| Compound | Symmetry | System | Method | Remark | Result |
|---|---|---|---|---|---|
| PtSe | P4₂/m | (001)-oriented surface | r2SCAN+rVV10 | may be polar | surface formation energy 1.3 J m-2 |
| Cu₆S₈Se₄Sn₃Zn₃ | Cm | - | HSE06 | - | calculated E_g^dir 0.93 eV |
| Ba₂CrO₄ | P2₁/c | (110)-oriented surface | r2SCAN | - | surface formation energy 0.7 J m-2 |
| B₂Pd₅ | C2/c | - | r2SCAN | - | shear modulus 55 GPa; Young's modulus 151 GPa |